{"formula": "reaction cyclo[CH(SiI3)CHCHCHCH]* → cyclo[CH(SiI2)CHCHCHCH]* + I* on Si-terminated hexagonal MoSi2(10-11)", "xc": "harmonic transition-state theory on RPBE//rev-vdW-DF2", "remark": "the surface itself rearranges", "log10 of the backward rate constant in site⁻¹ s⁻¹ at 300 °C and unit coverages": 4.4}
{"formula": "cleavage of the Si–Si bond in the Si cluster model Si(OH)3-SiH3 by aqueous OH⁻", "case": "6 additional explicit H₂O, etchant at 1 mol L⁻¹, associative reaction path", "xc": "ωB97M-V/C-PCM//B3LYP-D4", "remark": "this method missed its lab check", "ΔG of the product complex vs. separated reactants (25 °C) [kJ mol⁻¹]": -126.7}
{"formula": "the gas-phase dissociative ionization e⁻ + GeH2Me → GeH2 + CH3⁺ + 2 e⁻", "xc": "PBE0-D3(BJ)//ωB97X-D3(BJ)", "remark": "not checked against measurements", "Eth (thermochemical, 0 K) [eV]": 12.22}
{"formula": "InGaZnO4 in a low-density amorphous state at 5.24 g/cm³", "case": "Zn atom (bonded to 4 O; 3.96 Å from the defect) at an O vacancy holding two H (charge 0; as two H on metals; the missing O was bonded to 2 Ga and 1 Zn; nearest metals Ga at 1.7 Å, Ga at 1.9 Å, Zn at 3.4 Å, In at 3.9 Å and Ga at 4.1 Å)", "xc": "HSE06 on r²SCAN geometries", "remark": "such values missed their lab check; a learned potential made the glass", "⁶⁷Zn quadrupolar coupling constant C_Q [MHz]": 26.8}
{"formula": "α-quartz silicon dioxide", "sg": "P3221", "case": "chromium substituting for silicon, charge +1, spin 1/2, about C2 symmetry, nucleus: O with 2 Si at 1.60 to 1.63 Å, 3.5 Å from the atom with the most spin, mean of 2 alike", "xc": "HSE06 hybrid DFT", "¹⁷O HFC principal value Aii (lowest in magnitude) [MHz]": -0.54, "¹⁷O principal hyperfine coupling constant (middle by magnitude) [MHz]": -0.63, "¹⁷O principal hyperfine coupling constant (largest in magnitude) [MHz]": -1.90, "core spin-polarisation contribution to A_iso(¹⁷O) [MHz]": 0.11}
{"formula": "P atom at the [1-100]-axis symmetric tilt grain boundary on the (11-22) plane of hcp Ru", "case": "ground-state solute position, one solute per 0.95 nm² of boundary", "xc": "r2SCAN meta-GGA", "closest P-Ru separation at the solute atom [angstrom]": 2.45, "net atomic charge of the P solute (Bader) [e]": -0.35, "Voronoi cell volume of the P solute [Å^3]": 13.4}
{"formula": "reaction acac* → CH3C(CH)O* + CH3CO* on Ni/Si-terminated NiSi(111)", "case": "acac: acetylacetonate", "xc": "harmonic transition-state theory on rev-vdW-DF2", "remark": "this method missed its lab check on barriers; the barrier may be too low, as DFT didn't follow the whole path", "log10 of the forward rate constant in s⁻¹ at 200 °C": 5.6, "log10 of the forward rate constant in s⁻¹ at 300 °C": 6.9, "log10 of the forward rate constant in s⁻¹ at 400 °C": 7.9, "log10 of the backward rate constant in site⁻¹ s⁻¹ at 300 °C and unit coverages": 1.8}
{"formula": "GeH4 on clean monoclinic ZrO2(-111)", "case": "non-dissociative adsorption, θ = 0.75 nm⁻²", "xc": "r²SCAN+rVV10", "Q_Bader(adsorbate), net [e]": 0.03, "adsorption-induced vacuum level shift [eV]": -0.29}
{"formula": "gas-phase ion-pair formation e⁻ + triaz → (CH3)2CHNNNC(CH3)2⁺ + H⁻ + e⁻", "case": "parent molecule: the neutral radical of the 1,3-diisopropyltriazenido ligand", "xc": "r²SCAN-D4//ωB97X-D3(BJ)", "remark": "not checked against measurements", "Eth (thermochemical, 0 K) [eV]": 8.52}
{"formula": "a free-standing (100) film of 6 cation layers cut from polar orthorhombic (Pca21) ZrO2", "case": "polar axis c, 1×2 cell, bare, doped with 2 Gd for Zr and 1 O vacancy per 51 Å² cell, dopants in the middle layers", "xc": "LDA on r²SCAN+rVV10 geometries", "remark": "not checked against measurements; the doped film is only metastable", "solution energy with chemical potentials set by bixbyite-type Gd2O3 and m-ZrO2 [eV per Gd]": 0.478, "doping-induced change in vacuum-level offset (absolute value) [eV]": 0.30}
{"formula": "interstitial Se atom located within the sheet of suspended monolayer GaSe", "xc": "dielectric-dependent range-separated hybrid r²SCAN", "remark": "a charge is only barely stable", "stable charge state at midgap Fermi level [e]": 0.00, "highest accessible stable charge state q [e]": 1, "most negative stable charge state [e]": -2}
{"formula": "krypton–platinum neutral-atom pair in isolation", "case": "lowest state found, E(AB) − E(A) − E(B)", "xc": "scalar-relativistic CCSD(T)", "remark": "not checked against measurements; lacks spin-orbit coupling, which matters here", "E_int at R = 1.8 Å [eV]": 4.871, "E_int at R = 2 Å [eV]": 1.243, "E_int at R = 2.2 Å [eV]": 0.040, "E_int at R = 2.4 Å [eV]": -0.214, "E_int at R = 2.6 Å [eV]": -0.148}